First-principles data

VMoF8 in P21/c, No. 14 / r2SCAN+U+rVV10 / density 3.57 g/cm³ / energy above competing phases 6 meV/atom
Ga7Ge2 in C2/m, No. 12 / DFT-r2SCAN / density 5.72 g/cm³ / energy above competing phases 47 meV/atom / cohesive energy 3.02 eV/atom / states at Fermi level 0.14 per eV per atom